Simulation summary

At the PBEsol ΔSCF on r²SCAN+rVV10 geometries level, a surface Ti atom (bonded to 5 O, and to Cl of the adsorbate; 1.5 Å below the adsorbate-free surface's top heavy atom) beside the adsorbed product of the step O-H* + TiCl4 → O-TiCl3* + HCl on hydroxylated anatase TiO2(001), with 4.7 terminal OH per nm² (coverage 0.78 per nm²) (remark: its lab check passed, but had no case like this; the real surface's full reconstruction is left out; its calibration, in a metal, may not carry over; the product may have lower forms; less sure, as electrons probably drifted into a level that the hole pulls down; less sure for a transition metal in a compound) shows a Ti 2p3/2 binding energy (referenced to the vacuum level of the adsorbate-free surface, calibrated to one measured line) of 463.05 eV.